First-principles data

| Formula | Space group | Case | Method | Remark | Result |
|---|---|---|---|---|---|
| monoclinic HfO2 | P21/c | Al on Hf's site next to S on O's site, charge +3, at a 3-fold site of O, C1 symmetry, local vibrational mode: the highest of 2, mainly a stretch of O-S | DFT-r2SCAN | its lab check passed, but had no case like this | harmonic frequency shift Δω for ³⁴S relative to ³²S at the defect's sulfur site -7.5 cm-1; ¹⁶O → ¹⁸O isotope shift of the harmonic frequency for an O atom 1.56 Å from the defect S atom -35.5 cm-1 |
| α-cristobalite SiO2(101) with 4.9 F per nm², then modified (added HF: 0.6 per nm²) | - | recoil ejection of SiF(OH) from the surface, kick along the outward normal to the group SiF(OH) as a whole, which has 2 Si-O bonds to the surface and whose Si lies 1.47 Å below the highest atom, 1.63 nm² cell at 0 K | r2SCAN+rVV10 on r2SCAN geometries | not checked against measurements | ΔE for removal of neutral SiF(OH) to infinity (all atoms frozen) 10.96 eV |